DFT results

Task: estimate the r2SCAN meta-GGA result for Si interstitial at the C-core 30° basal Shockley partial dislocation in SiC (#186) (4H polytype, Burgers vector 1/3⟨1-100⟩, line along ⟨11-20⟩, glide plane (0001), core structure: glide set, with its core atoms paired along the line, one defect per 12.3 Å of line).
Answer: distance of its best site from the core's centre (charge 0) 1.1 Å and excess Voronoi volume of its best site in the clean core (charge 0) 2.3 %

Task: estimate the r2SCAN meta-GGA result for a vacant Ga site at the As-core 90° Shockley partial dislocation in GaAs (#216) (Burgers vector 1/6⟨112⟩, line along ⟨110⟩, glide plane (111), core structure: glide set, with the double-period reconstruction, one defect per 16.0 Å of line).
Answer: distance of its best site from the core's centre (charge -3) 0.7 Å and excess Voronoi volume of its best site in the clean core (charge -3) 3.0 %

Q: What does DFT (PBEsol) give for copper interstitial at an edge dislocation with Burgers vector b = 1/2⟨110⟩ in Cu (#225) (Burgers vector 1/2⟨110⟩, line along ⟨112⟩, glide plane (111), one defect per 8.7 Å of line)?
A: The distance of its best site from the core's centre is 3.8 Å and the excess Voronoi volume of its best site in the clean core is 2.6 %.

Q: What does r2SCAN meta-GGA give for V_Si at the perfect screw dislocation core in Si (#227) (Burgers vector 1/2⟨110⟩, line along ⟨110⟩, core structure: glide set, reconstructed with a double period, one defect per 15.4 Å of line)?
A: The distance of its best site from the core's centre (charge 0) is 2.8 Å and the excess Voronoi volume of its best site in the clean core (charge 0) is 4.8 %.